First-principles data

amorphous In-Ga-Zn oxide (In:Ga:Zn = 2:2:1), O atom (bonded to 1 In, 2 Ga and 1 Zn at 1.92 to 2.26 Å), defect-free, quenched sample 2
functional: LAK on r²SCAN geometries
remark: such values missed their lab check; a learned potential made the glass
C_Q (e²qQ/h) of ¹⁷O: -2.43 MHz

α-Al2O3 (space group R-3c), vacancy of Al, net spin 3 μB at charge +2 and 2 μB at charge +1
functional: r2SCAN
remark: the same atoms are lower as another defect; the spin is unsure; such values missed their lab check
accepting-mode phonon energy ħΩ for charge state +2, along the +2/+1 configuration coordinate: 47 meV
lattice relaxation energy in charge state +1, starting from the relaxed structure of charge state +2: 0.86 eV
S (q = +1, from the q = +2 geometry): 12
accepting-mode phonon energy ħΩ for charge state +1, along the +2/+1 configuration coordinate: 57 meV
0 K emission peak width (FWHM) for capture of a CBM electron by the +2 charge state: 0.57 eV

Ag in place of one Al atom 4.1 Å below the Al/Co-terminated CoAl(110) surface
functional: RPBE on rescaled rev-vdW-DF2 geometries
remark: the same calculation in rev-vdW-DF2 missed its lab check on pure metals
substitutional formation energy E_form (Ag supplied by solid silver, Al removed to solid aluminum): 2.89 eV

electron-impact dissociative attachment of SiH2F2 gas forming SiHF2 and H⁻
functional: r²SCAN-D4//ωB97X-D3(BJ)
remark: not checked against measurements
thermodynamic threshold (T = 0 K): 3.19 eV

the reaction CH2CH* → C2H2* + H* on Sc/Si-terminated ScSi(010) (axes c < a < b)
functional: optB88-vdW//rev-vdW-DF2
remark: the same calculation in rev-vdW-DF2 missed its lab check
activation barrier relative to the adsorbed reactant: 1.19 eV

slab model of the tetragonal ZrO2 (100) surface (P42/nmc, free-standing, 8 cation layers), indexing cell 3.6 Å × 3.6 Å × 5.2 Å, NH3 uptake of 3 per 37 Å² per side
functional: r²SCAN+rVV10
remark: the same calculation in HSE06 missed its lab check; some molecules are loosely bound and turn easily; sensitive to the arrangement of H; the k-mesh can miss a band edge
mean bulk-based ionization potential (IP) of the top and bottom surfaces: 5.57 eV

reaction Mo(CH2CCH2)Cp(CO)2* → MoCp(CO)2* + CH2CCH2* on Mo(111)
functional: harmonic transition-state theory on optB88-vdW//rev-vdW-DF2
remark: the same calculation in rev-vdW-DF2 missed its lab check on barriers
log₁₀ of the forward rate constant k_f (s⁻¹) at 200 °C: 6.2
log₁₀ of the forward rate constant k_f (s⁻¹) at 300 °C: 7.4
log₁₀ of the forward rate constant k_f (s⁻¹) at 400 °C: 8.3
300 °C reverse rate constant per site at unit coverages, log10(k/s⁻¹): 5.5

monoclinic HfO2 (space group P21/c), Co on Hf's site, charge -1, spin 2, about C1 symmetry, nucleus: O with 1 Co at 1.93 Å and 2 Hf at 2.07 to 2.12 Å, 1.93 Å from the atom with the most spin
functional: r²SCAN on HSE06 geometries
eQV_zz/h at the ¹⁷O nucleus: -2.39 MHz
Voronoi spin population of the atom: 0.208 electrons